- polar orthorhombic Hf0.75Zr0.25O2 (space group 29) with a cation-site Si fraction of 3.12%, σ = 0, Hf23Zr8SiO64 SQS (one configuration), homogeneous P reversal through Pbcm, O anions traversing the metal planes: r2SCAN+rVV10 (remark: this method missed its lab check; real films switch at far lower fields) intrinsic switching field from the maximum slope of the energy path, forward 18.8 MV/cm, backward intrinsic coercive field (maximum-slope estimate from the switching path) 19.5 MV/cm
- aluminum arsenide, Al-site Ti, ground-state structure at each charge state q: DFT (r2SCAN) (remark: not checked against measurements) isotropic elastic dipole in charge state +1 with the Fermi level at the VBM (positive for lattice expansion) 1.7 eV
- rutile TiO2 (P42/mnm), Cr on Ti's site, net spin 0 μB at charge +2 and 1 μB at charge +1: DFT (r2SCAN) (remark: a lower electronic state was found; depends on the cell's size; such values missed their lab check) luminescence band width at 0 K for capture of an electron by the defect with charge +2 0.48 eV
- amorphous indium gallium zinc oxide with an atomic ratio of In:Ga:Zn = 1:3:6, Zn atom (bonded to 3 O and 1 H; to 4 O without the defect; 1.74 Å from the defect) at an O vacancy holding two H (charge 0; as two H on metals; the missing O was bonded to 4 Zn; nearest metals Zn at 1.8 Å, Zn at 2.1 Å, Zn at 2.4 Å, Zn at 2.8 Å and Ga at 3.4 Å): DFT (r2SCAN) (remark: not checked against measurements; a learned potential made the glass; with the core hole its sign may differ) Zn 1s binding energy shift in the initial-state approximation, relative to the Zn mean in the pristine film 0.38 eV, defect-induced initial-state shift in the Zn 1s binding energy of the same atom 0.32 eV
- Sc/V co-doped tetragonal HfO2 (P42/nmc) with 3.12% Sc and 3.12% V on the cation sites, fully relaxed Hf30ScVO64 supercell, one special quasi-random structure: DFT (r2SCAN) (remark: not checked against measurements; the tetragonal cell is distorted, and is tetragonal only on average; the cell is held, and may deform if free) mean optical dielectric constant 4.75
- rutile tin dioxide, Sn-site Ni, net spin moment: 1 μB for charge +1, 0 μB for charge 0: HSE06 + one-dimensional multiphonon theory (remark: other routes probably dominate; such values missed their lab check badly, and real capture can be far faster) electron capture cross section by direct multiphonon emission at 300 K for the defect in charge state +1 8.9e-24 cm², electron capture cross section by direct multiphonon emission at 450 K for the defect in charge state +1 7.2e-23 cm², electron trapping coefficient at 300 K via direct multiphonon emission, trap charge state +1 prior to capture 2.2e-16 cm³/s, E_a of the electron capture cross section around 300 K, defect initially in charge state +1 0.12 eV
- amorphous indium gallium zinc oxide with an atomic ratio of In:Ga:Zn = 2:1:3, O atom (bonded to 2 In, 1 Ga and 1 Zn at 1.88 to 2.23 Å), defect-free, melt-quenched sample 5: DFT (r2SCAN) (remark: such values missed their lab check; a learned potential made the glass) nuclear quadrupole coupling constant C_Q of ¹⁷O -1.81 MHz, electric field gradient asymmetry parameter 0.39
- α-quartz silica, As–Sn defect pair (As_Si–Sn_Si), charge 0, spin 1/2, about C1 symmetry, nucleus: O with 1 Si at 1.63 Å and 1 As at 1.83 Å, 1.83 Å from the atom with the most spin: r2SCAN on HSE06 geometries (remark: this charge is never the stable one; in a test radical the isotropic part was over 25% off the all-electron value) isotropic hyperfine parameter a for ¹⁷O -146 MHz, electron–nuclear dipolar coupling constant T for ¹⁷O (A∥ = A_iso + 2T) -38.2 MHz
- gas-phase proton-transfer reaction GaH(CH3)2 + H2 → GaH2(CH3) + CH4: transition-state theory with Eckart tunneling on PW6B95-D3(BJ)//ωB97X-D3(BJ) (remark: the same calculation in ωB97M-V missed its lab check on rates) log10 of the high-pressure-limit rate constant (cm³ molecule⁻¹ s⁻¹) at 100 °C -29.9, log10 of the high-pressure-limit rate constant (cm³ molecule⁻¹ s⁻¹) at 200 °C -26.3, log10 of the high-pressure-limit rate constant (cm³ molecule⁻¹ s⁻¹) at 300 °C -23.8, log10 of the high-pressure-limit rate constant (cm³ molecule⁻¹ s⁻¹) at 400 °C -22.0
- wurtzite ZnO (P63mc), Cu on Zn's site next to Na on Zn's site, charge 0, spin 1, about Cs symmetry, nucleus: Na with 4 O at 2.17 to 2.25 Å, part of the defect, 3.17 Å from the atom with the most spin: PBEsol on HSE06 geometries (remark: the isotropic part lacks core polarization) isotropic ²³Na HFCC -0.56 MHz, b(²³Na) [A∥ = a + 2b] 0.70 MHz
- pristine Rh(111), ordered monolayer of the carboxylic acid C13H10O2 (R-COOH → RCOO* + ½ H2, R = biphenyl-4-yl), 4.6 × 10¹⁴ molecules/cm², 2 per cell: rev-vdW-DF2 (remark: not checked against measurements) ΔE_rxn per molecule (vs uncoated surface + gas, negative if favourable) -1.51 eV, monolayer formation energy per unit area from the uncoated surface and the gas (negative if favourable) -6.9 eV/nm², Φ_bare 5.46 eV
- BPSG oxide with atomic ratios B/Si = 3/14 and P/Si = 2/14 (simulation cell Si28B6P4O75), reaction Si-O + HBr → Si-Br + H-O of one molecule with one Si-O bond, in the activated complex for reaction at Si in 4-fold O coordination, cleaving a typical 1.62 Å bond to O that links 2 Si at an angle of 142°: r2SCAN+rVV10 (remark: the glass is a bond-switching model; the attacked bond doesn't fully break) distance of the departing oxygen atom from the attacked silicon atom 1.77 Å, distance between the attacked Si and the Br of the molecule 3.10 Å, distance between the Br of the molecule and the transferred H 3.16 Å, r(leaving O···transferred H) 1.07 Å